Calculated properties

Task: estimate the DFT (PBEsol) result for trigonal Se₃TeZn₄ in No. 156.
Answer: calculated band gap 0.48 eV

Task: estimate the GW (G0W0 from r²SCAN) result for trigonal InO₈W₂Y in No. 164.
Answer: calculated band gap 6.90 eV

Q: What does GW (G0W0 from HSE06) give for tetragonal LiNaO₄SiSr in No. 82?
A: The calculated band gap is 7.85 eV.

Q: What does HSE06 hybrid DFT give for rhombohedral B₂NbO₆Rb in No. 148 (at the lattice parameters of KB₂NbO₆)?
A: The calculated band gap is 4.14 eV.